Calculations on a Se substitutional on S (Se_S) (site 7 of 7) in ordered WS₁.₇₅Te₀.₂₅ in Pm, monoclinic (1 in 28) with r2SCAN-L (remark: doubtful: it includes the strain energy of another functional's geometry) yield a substitution energy E_sub of 0.48 eV.

With PET-MAD-S 1.6 (machine-learned potential), we obtain for a neutral H interstitial in Ga6NAs4Sb in Cm (36-atom cell, from the pure elements) a defect formation energy of -0.25 eV.

With TM, we obtain for an In substitutional on Si (In_Si) (site 6 of 6) in PdSi₃P₂ in P1, triclinic (1 in 18) a computed HOMO-LUMO gap of 0.000 eV.

Calculations on the (010) surface of Cu2CdGeS3Se in Cm (11.7 Å film) with mBEEF (remark: doubtful: it includes the strain energy of another functional's geometry) yield a surface formation energy of 0.45 J/m2.

Calculations on a SrNiGe₃(100) slab in I4mm, tetragonal (6.5 Å film) with DFT (PBEsol) yield a surface formation energy of 0.93 J/m2.

Calculations on a (112̄0)-oriented slab of CsPtF₆ (about 8 Å thick (on the ordered crystal's own axes), with Br for the outermost F) with DFT-LDA yield a DOS within ~0.2 eV of EF of 0.697 states/eV per atom.

Calculations on MgCd2Y3PtCu2 in Amm2 with r2SCAN meta-GGA yield a reflectance at 589 nm of 58.24 %, a refractive index n (λ = 589 nm) of 2.049, an absorption index k at 589 nm of 3.214, a refractive index n (λ = 193 nm) of 1.176 and an absorption index k at 193 nm of 1.701.

With r2SCAN meta-GGA, we obtain for MgZn₂Cd₃SeSTe₄ in Cm, monoclinic a hole effective mass mh* harmonically averaged over directions of 0.281 m0 and an energy of mixing ΔE_mix (reference states: Mg₃Cd₃SeSTe₄ and Zn₃Cd₃SeSTe₄, both in space group Cm) of 6.743 meV atom⁻¹.

Calculations on a BaLaAu₂Sn₂(112̄0) slab in P3̄m1, trigonal (4.8 Å film) with DFT (PBEsol) yield a computed energy gap of 0.00 eV.

Calculations on Sn2Ge2SeTe3 in Cm with r2SCAN+rVV10 (remark: doubtful: it includes the strain energy of another functional's geometry) yield a formation energy from the elements of -0.19 eV/atom.

With r2SCAN meta-GGA, we obtain for a neutral Sc interstitial in Sc3Se in Pnma (32-atom cell) a maximum atomic displacement in the host lattice of 0.590 Å.

With MS2, we obtain for Mg₂Ga in P6₃/mmc, hexagonal a DOS within ~0.2 eV of EF of 0.357 states/eV per atom.

With HSE06 hybrid DFT, we obtain for the (11-20) surface of CoNiCu2 in P-6m2 (3.7 Å film) (remark: doubtful: the k-mesh, or the interpolation on it, may be too coarse) a work function of 4.26 eV.

With r2SCAN meta-GGA, we obtain for YWN₃ in Cmcm, orthorhombic a volume per atom of 13.6 A^3/atom.

Calculations on a P substitutional on Se (P_Se) (site 4 of 6) in Cu₃GaAl₂Se₆ in C2, monoclinic (1 in 12) with DFT (PBEsol) yield a substitution energy E_sub of 0.96 eV.

Calculations on Nb₄CrSi₃ in I4/mcm, tetragonal with HISS yield a computed energy gap of 0.00 eV.

With r2SCAN meta-GGA, we obtain for a Ca substitutional on Na (Ca_Na) in NaYP₂O₇ in P2₁, monoclinic (1 in 4) (remark: doubtful: it includes the strain energy of another functional's geometry) a substitution energy E_sub of 1.15 eV.

With r2SCAN meta-GGA, we obtain for ordered Hg₀.₂Zn₀.₈S₀.₂Te₀.₈ in R3m, rhombohedral a volume per atom of 28.0 A^3/atom.

Calculations on a MnRh₅In₄(110) slab in P4/mmm, tetragonal (4.5 Å film) with HSE06 hybrid DFT (remark: doubtful) yield a work function of 4.40 eV.

Calculations on an Y₂Te₃(001) slab in Fddd, orthorhombic (12.9 Å film) with HSE06 hybrid DFT yield an electron affinity of 3.70 eV.

With DD-r2SCANH, we obtain for CaV₂O₅ in P2₁/m, monoclinic a computed widest band gap in the vicinity of the Fermi level of 3.328 eV, a computed HOMO-LUMO gap of 3.328 eV and a maximum spin magnetic moment on a single atom of 0.785 μB.

With r2SCAN+rVV10, we obtain for a MgNi₆In₅(100) slab in C2/m, monoclinic (19.6 Å film) (remark: doubtful: it includes the strain energy of another functional's geometry) a surface formation energy of 1.35 J/m2.

Calculations on a MgScCu₂Ga₂(112̄0) slab in P3̄m1, trigonal (4.2 Å film) with HSE06 hybrid DFT (remark: doubtful: it includes the strain energy of another functional's geometry) yield a surface formation energy of 1.29 J/m2.

Calculations on an YGa₃Al₂(112̄0) slab in P3̄m1, trigonal (6.8 Å film) with HSE06 hybrid DFT (remark: doubtful: it includes the strain energy of another functional's geometry) yield a surface formation energy of 0.98 J/m2.